Computed values

## CuAu-ordered AlInAs₂
r2SCAN and r2SCAN+rVV10 results
maximum polar LO phonon wavenumber: 371 1/cm

## SrBiVO5 (P-1), electrons
r2SCAN + SOC results
absolute Seebeck coefficient S(T = 600 K) at doping level N = 1e+18 cm⁻³: -750 uV/K
absolute Seebeck coefficient S(T = 600 K) at doping level N = 1e+19 cm⁻³: -552 uV/K
absolute Seebeck coefficient S(T = 600 K) at doping level N = 1e+20 cm⁻³: -354 uV/K
absolute Seebeck coefficient S(T = 600 K) at doping level N = 1e+21 cm⁻³: -156 uV/K

## monoclinic Na₂ZnPO₅H (P2₁/c, #14)
r2SCAN results
rms displacement of Na along the a axis at 298 K: 0.128 Å
√⟨u_b²⟩ of Na at 298 K: 0.137 Å
rms displacement of Na along c at 298 K: 0.131 Å
rms displacement of Zn along the a axis at 298 K: 0.099 Å
√⟨u_b²⟩ of Zn at 298 K: 0.100 Å
rms displacement of Zn along c at 298 K: 0.103 Å

## Gd3MnGaS7 (P63)
r2SCAN and HSE06 results
maximum squared thickness-shear coupling factor: 6.1 %
maximum effective transverse piezoelectric coefficient e_31,f: 0.58 C/m²
maximum energy harvesting figure of merit: 2.1 GPa

## orthorhombic SrGe₂O₅ (Cmce, #64)
r2SCAN results
Fröhlich α (electrons): 1.99
electron polaron binding energy E_p: 112 meV
e⁻ polaron eff. mass: 0.46 m0
valence-band Fröhlich constant: 6.50
averaged LO-phonon energy E_LO: 55 meV

## rhombohedral Sr₆CaZrB₆O₁₈ (R-3, #148)
r2SCAN results
static dielectric constant κ: 11.9

## monoclinic ZnK₂P₄O₁₂ (Cc, #9)
r2SCAN results
max. EO coefficient r_ij: 1.16 pm/V
max. electro-optic FOM (n³r): 4.45 pm/V
maximum n³r/ε with ε along the applied field: 0.49 pm/V

## distorted perovskite strontium hafnium sulfide, conduction electrons
HSE06 + SOC results
absolute Seebeck coefficient S(T = 300 K) at doping level N = 1e+18 cm⁻³: -488 uV/K
absolute Seebeck coefficient S(T = 300 K) at doping level N = 1e+19 cm⁻³: -306 uV/K
absolute Seebeck coefficient S(T = 300 K) at doping level N = 1e+20 cm⁻³: -169 uV/K
absolute Seebeck coefficient S(T = 300 K) at doping level N = 1e+21 cm⁻³: -45 uV/K

## tetragonal Cu₂ZnSnS₄ (CZTS) (P-42m, #111), conduction electrons
HSE06 + SOC results
peak thermoelectric power factor per relaxation time at 300 K for a thermopower magnitude of 100 μV/K or more: 3.3 ×10¹⁰ W/(m K² s)

## chalcopyrite BeGeN₂
r2SCAN results
formation energy: -0.76 eV/atom

## monoclinic Zn₂BO₄H (P2₁, #4)
r2SCAN results
remark: signs depend on the cell's orientation
piezoelectric tensor component e14: 0.16 C/m²
piezoelectric tensor component e16: 0.02 C/m²
piezoelectric tensor component e21: -0.15 C/m²
piezoelectric tensor component e22: -0.78 C/m²
piezoelectric tensor component e23: -0.18 C/m²
piezoelectric tensor component e25: 0.05 C/m²

## orthorhombic BaGe (barium monogermanide) (Cmcm, #63)
r2SCAN results
average Ba vibrational frequency ω_av: 79 1/cm
average Ge vibrational frequency ω_av: 121 1/cm